DFT results

r2SCAN+rVV10 predicts that CH3F-adsorbed α-cristobalite SiO2 (101) surface, 4.9 single silanol groups/nm² (molecularly adsorbed at 0.61 per nm²) (remark: this method missed its lab check) has an Ead (negative values indicate attraction to the surface) of -0.43 eV.